vdW-DF-cx predicts that the monoclinic Al5P2As3 (100) surface [C2] (17.7 Å film) (remark: doubtful: it includes the strain energy of another functional's geometry) has a surface energy of 1.66 J/m2.

EAM (force field) predicts that the (110) surface of PtAu4Ag [Cmc21] (8.4 Å film) has a surface energy of 1.26 J/m2.

HSE03 gives the monoclinic Zr3FeCu (100) surface [C2/m] (11.8 Å film) (remark: doubtful: it includes the strain energy of another functional's geometry) a surface energy of 1.75 J/m2.

HSE06 predicts that the (010) surface of CuAlSeTe [Cc] (12.2 Å film) has a surface energy of 0.37 J/m2.

LDA gives the cubic PdIn (001) surface [P2_13] (10.4 Å film) (remark: doubtful: it includes the strain energy of another functional's geometry) a surface energy of 1.14 J/m2.

HSE06 gives the monoclinic Au3Sn2Bi (010) surface [P2_1/m] (8.4 Å film) (remark: doubtful: it includes the strain energy of another functional's geometry) a surface energy of 0.45 J/m2.

PET-OMat-S (machine-learned potential) predicts that the rhombohedral V3Ru4Zn (11-20) surface [R-3m] (10.5 Å film) has a surface energy of 2.35 J/m2.

MACE-MPA-0 (machine-learned potential) gives the monoclinic CuHg2InSe4 (010) surface [Cm] (4.2 Å film) a surface energy of 0.16 J/m2.

HSE06 predicts that the rhombohedral Rh4Cu (10-11) surface [R-3m] (9.2 Å film) (remark: doubtful: it includes the strain energy of another functional's geometry) has a surface energy of 2.44 J/m2.

r²SCAN predicts that the (101) surface of RaFAt [P4/nmm] (8.3 Å film) has a surface energy of 0.35 J/m2.

r²SCAN gives the tetragonal Cr4Ru (100) surface [I4/m] (9.6 Å film) a surface energy of 3.22 J/m2.

GGA-PBEsol gives the tetragonal Ta4Mn (110) surface [I4/m] (15.3 Å film) a surface energy of 2.91 J/m2.